First-principles data

Calculations on a bilayer of α-In2Se3 (fourfold side down) on α-In2Se3 (fourfold side up) midway between AcBbA BcCaB and AcBbA CaAbC stacking (atomic planes listed from the bottom, A/B/C for anions and a/b/c for cations) with rev-vdW-DF2 in Quantum ESPRESSO on VASP's geometries (remark: not checked against measurements; a layer's own planes slip at some shifts, so it may keep its form only by symmetry; sensitive to the choice of valence shells) yield a relative stacking energy ΔE (reference: AcBbA BcCaB) of 18.04 meV per unit cell.

Calculations on a bilayer of α-In2Se3-type Ga2S3 (fourfold side down) on α-In2Se3-type Ga2S3 (fourfold side up) with its upper layer shifted 5/12 of the cell's long diagonal from AcBbA AbBcA stacking (sites lettered from the bottom, anions in capitals, AcBbA BcCaB is at 1/3) with r2SCAN+rVV10 (remark: not checked against measurements) yield a relative stacking energy ΔE (reference: AcBbA BcCaB) of 7.57 meV per unit cell, a perpendicular distance between facing atomic planes of neighbouring layers of 3.242 Å and an electrostatic potential difference (vacuum above minus vacuum below) of -2.2 mV.

With r2SCAN+rVV10, we obtain for a bilayer of α-In2Se3-type Ga2Se3 (fourfold side down) on α-In2Se3-type Ga2Se3 (fourfold side up) with its upper layer shifted 1/6 of the cell's long diagonal from AcBbA AbBcA stacking (sites lettered from the bottom, anions in capitals, AcBbA BcCaB is at 1/3) (remark: not checked against measurements) a relative stacking energy ΔE (reference: AcBbA BcCaB) of 39.71 meV per unit cell, a perpendicular distance between facing atomic planes of neighbouring layers of 3.571 Å and an electrostatic potential difference (vacuum above minus vacuum below) of 5.2 mV.